O vacancy with 2 H atoms added near the interface between Al₂O₃ and GaN(0001), interface 1 between GaN (Ga face, (0001)) and amorphous Al₂O₃, 0.8 Å into the Al₂O₃ by HSE06 (remark: one site in one model; the passivant doesn't stay bonded at the defect; a nearby site is lower; a lower state of another sort isn't counted; this method missed its lab check) -> transition level above valence band of GaN (+4/+2) 0.77 eV
CdI2-type HfS₂, substitutional Er impurity at the Hf site, dopant-favourable growth limit, (Δμ_Er, Δμ_Hf) = (-5.71, -5.1) eV with respect to the elements by r2SCAN+rVV10 with HSE06 band edges (remark: the guest's 4f shell is frozen; not checked against measurements) -> formation energy with Fermi level at valence band top (charge +1) 2.07 eV, formation energy with Fermi level at valence band top (charge -1) 1.47 eV, formation energy with Fermi level in mid gap 0.54 eV
H absorbed interstitially just under the Si-terminated PtSi(011) surface, axes b < a < c, weakest-bound H of an adlayer of 10.1 atoms/nm² (8 per cell) moved into its most stable site no more than 2.37 Å below the surface, other H atoms left on the surface by rev-vdW-DF2 -> largest displacement of a host atom (in the cell, from all its H atoms together) 0.57 Å, strain energy of the host lattice (in the cell, from all its H atoms together) 0.92 eV
3C-SiC [F-43m], Fe on C's site, charge +3, 3 unpaired electrons, Fe relaxed off the site, like an interstitial beside a vacancy, no free-carrier scattering by r2SCAN + T-matrix and Boltzmann transport (remark: this method missed its lab check on dopants that give free carriers; the defect's scattering is probably a little low; leaves out scattering by the defect's spin or reorientation; may not be converged in the phonon mesh) -> threshold defect concentration (lowering the lattice thermal conductivity at 300 K by 10%) 2.1e+18 cm⁻³, threshold defect concentration (lowering the lattice thermal conductivity at 300 K by 50%) 3.7e+19 cm⁻³
addition reaction VOCl₃ + CH₃OH → V(CH₃O)(OH)Cl₃ in the gas phase by ωB97X-D3(BJ) -> H-O distance (broken bond, in the product) 3.48 Å, V-O Mayer bond order (new bond in the product) 1.29, H-O Mayer bond order (new bond in the product) 0.90
reaction Rh(hfac)(CO)2* → Rh(CO)2* + hfac* on Rh(111) precovered with 15.9 Zn per nm², 1.57 nm² cell, hfac: hexafluoroacetylacetonate by optB88-vdW//rev-vdW-DF2 (remark: the same calculation in rev-vdW-DF2 missed its lab check on clean surfaces' barriers) -> activation barrier from the adsorbed reactant 0.45 eV, energy of the transition state relative to the gas-phase reactant -0.74 eV, energy of the transition state less that on the clean surface, both relative to the gas 1.77 eV
adsorbed MoCl₄ on the silicon-terminated (110) surface of Mo₃Si already bearing 3.7 N(CH₃)₂ per square nanometer, A = 1.35 nm² by rev-vdW-DF2 (remark: the layer rearranges into a higher form than its reference, and a lower one may exist; the search may have missed a lower arrangement of the layer) -> shortest bond from adsorbate Mo to surface Si 2.68 Å, shortest bond from adsorbate Mo to surface Mo 2.71 Å, shortest bond from adsorbate Cl to surface Si 2.32 Å, shortest bond from adsorbate Cl to surface Mo 2.52 Å, longest Mo-Cl bond length within the adsorbate 2.47 Å
hydroxylated α-cristobalite SiO₂(101) (single silanols, 4.9 OH/nm²), reaction O-H* + GeH4 → O-GeH3* + H2 (first ligand exchange), simulation cell of area 1.63 nm² by transition-state theory on HSE06-D3(BJ)//r2SCAN+rVV10 (remark: r2SCAN+rVV10 missed its lab check on barriers) -> log10 of the rate constant of crossing the barrier in s⁻¹ (from the adsorbed state, 300 °C) -5.2, log10 of the rate constant of crossing the barrier in s⁻¹ (from the adsorbed state, 400 °C) -2.7
gaseous LuH, name: lutetium monohydride by binary-encounter-Bethe (BEB) theory on G0W0 levels//ωB97X-D3(BJ) (remark: not checked against measurements) -> peak total electron-impact ionization cross section 6.45 Å², electron energy at the peak of the ionization cross section 56 eV
amorphous ternary oxide containing indium and gallium in a mole ratio of 1 to 5, O atom (bonded to 1 In and 2 Ga; 2.44 Å from the defect) at an O vacancy with one H 3.0 Å away (charge -1; as H on metal; the missing O was bonded to 3 Ga; the metals nearest to the vacant site are Ga at 1.4 Å, Ga at 1.7 Å, Ga at 2.2 Å, Ga at 3.5 Å and Ga at 3.5 Å) by HSE06 on r2SCAN geometries (remark: such values missed their lab check; a learned potential made the glass; metals trap two of the electrons, and in HSE06 such forms are almost never as stable as charge +1; includes a lasting rearrangement of the glass) -> quadrupole coupling C_Q of ¹⁷O 4.77 MHz
tetragonal (P42/nmc) Hf0.5Zr0.5O2 with Tm on 12.5% of the cation sites and compensating vacancies on 3.12% of the O sites, stress-free, one quasi-random Hf14Zr14Tm4O62 cell by HSE06 (remark: not checked against measurements; the tetragonal cell is distorted, and is tetragonal only on average) -> shortest edge of the pseudocubic cell 5.107 Å, middle edge of the pseudocubic cell 5.111 Å, longest edge of the pseudocubic cell 5.142 Å
O₂* dissociation to 2 O* on Ru(101̄5) + 2.4 Me-amd/nm², 1.69 nm² cell, Me-amd: N,N'-dimethylacetamidinate by RPBE//rev-vdW-DF2 (remark: the clean surface's cell may differ in width) -> energy of the transition state less that on the clean surface, both relative to the gas 1.45 eV
reaction N2H4* → 2 NH2* on Ir(211) precovered with 1.6 hfac per nm², 1.82 nm² cell, hfac: hexafluoroacetylacetonate by harmonic transition-state theory on optB88-vdW//rev-vdW-DF2 (remark: the same calculation in rev-vdW-DF2 missed its lab check on clean surfaces' barriers; any barrier to entering the layer is left out) -> log10 of the reaction probability per collision from the gas (300 °C, if the layer doesn't block it) 0.0
tetragonal GeO₂, substitutional Si impurity at the Ge site adjacent to a substitutional Ga impurity at the Ge site, charge 0, spin 1/2, about Cs symmetry, nucleus: Ga with 6 O at 1.89 to 2.08 Å, part of the defect, 2.08 Å from the atom with the most spin by r2SCAN on HSE06 geometries (remark: the isotropic part lacks core polarization; in a test radical the isotropic part was over 25% off the all-electron value) -> isotropic ⁶⁹Ga hyperfine coupling a -33.7 MHz, axial ⁶⁹Ga hyperfine coupling b (A∥ = a + 2b) -0.65 MHz
2D SnSiSe₂ (SnS prototype), top Si+Se, bottom Sn+Se, with the off-centring along the diagonal, lattice relaxed independently by LDA (remark: not checked against measurements) -> energy relative to the polar form 19.64 meV per 4-atom cell
the aqueous cleavage of the Zr-O bond of Zr(OH)3-OZr(OH)3 (a cluster model of ZrO2) by HF2⁻ with NH4⁺, 3 further explicit waters, etchant at 1 mol/L, its parts already together, a path on which the metal first binds the new group by ωB97M-V/C-PCM//B3LYP-D4 (remark: this method missed its lab check; the change with temperature is unreliable; the metal has fewer neighbors than in many solids, so may react far more easily than its film; the metal may hold too few waters; ωB97M-V's barriers on metals are below measured ones; forms with a further bridge, which can be much lower, were left out) -> log10 of the Eyring rate per bond in s⁻¹ (80 °C, 1 mol/L of preassociated etchant) 3.6